Simulation summary

Crystal, Symmetry, Case, Theory, Remark, Result
α-TiAu, -, "under uniaxial strain of +1.6% in the [001] direction, other dimensions fixed", vdW-DF, -, mean density of states in a window of roughly ±0.2 eV centred on E_F 0.556 states/eV per atom; average v_F 3.928 10⁵ m/s
NbC, P-6m2, -0.8% uniaxial strain along [0001], BEEF-vdW, -, mean density of states in a window of roughly ±0.2 eV centred on E_F 0.849 states/eV per atom; average v_F 3.498 10⁵ m/s; total energy per atom referenced to zero strain 1.623 meV/atom; uniaxial stress σ (positive in tension) -5.071 GPa
cubic perovskite CaVO3, -, using the SrVO3 cell parameters, PBEsol, -, mean density of states in a window of roughly ±0.2 eV centred on E_F 0.330 states/eV per atom; spin polarization near the Fermi level 12.21 %
Cs2AgSnBr5Cl, "I4mm, no. 107", -, OFR2, -, mean density of states in a window of roughly ±0.2 eV centred on E_F 0.135 states/eV per atom
PuRu, Pm-3m, -, PBEsol+SOC, doubtful, mean density of states in a window of roughly ±0.2 eV centred on E_F 2.433 states/eV per atom; maximum atom-resolved spin moment 4.218 μ_B; maximum absolute site-resolved orbital moment m_orb 1.855 μ_B
TiPtAl2, "P4/mmm, no. 123", -, MS-PBEl, -, mean density of states in a window of roughly ±0.2 eV centred on E_F 0.353 states/eV per atom; average v_F 4.285 10⁵ m/s
Mn2B2Sn, Cmmm, -, PBEsol, -, mean density of states in a window of roughly ±0.2 eV centred on E_F 0.718 states/eV per atom; spin polarization near the Fermi level -0.15 %; maximum atom-resolved spin moment 0.386 μ_B
Y3PtZn2, "P-3m1, no. 164", -, r2SCAN, -, mean density of states in a window of roughly ±0.2 eV centred on E_F 0.542 states/eV per atom